Calculated properties

formula & symmetry & system & functional & result \\
\hline
monoclinic HfO2 & P21/c & P on Hf's site, charge -1, P relaxed off the site & r2SCAN & interatomic distance between P and the 7th nearest of the oxygen atoms neighboring it or its starting position 2.81 Å; stretching constant k(P–O) for the 7th nearest O among atoms neighboring P or its starting site -0.3 eV/Å² \\
bixbyite In2O3 & Ia-3 & P on O's site, charge +5, P relaxed off the site, like an interstitial beside a vacancy & r2SCAN & minimum phosphorus–oxygen separation within the combined coordination environment of P and its starting site 1.57 Å; P–O distance for the 2nd to 3rd nearest O atoms among the neighbors of P and of its initial site 1.59 Å; minimum phosphorus–indium separation within the combined coordination environment of P and its starting site 2.58 Å; interatomic distance from P to its 2nd nearest In among the neighbours of P and of its original site 2.94 Å; d(P–In) for the 3rd closest In neighboring P or its starting site 2.98 Å; interatomic distance between P and the 4th nearest of the indium atoms neighboring it or its starting position 3.91 Å \\